Ca₅PdAu₄(1 1 0) surface (P4/mmm), 10.0 Å thick film by r2SCAN meta-GGA => average DOS within approximately ±0.2 eV of the Fermi level 0.594 states/eV per atom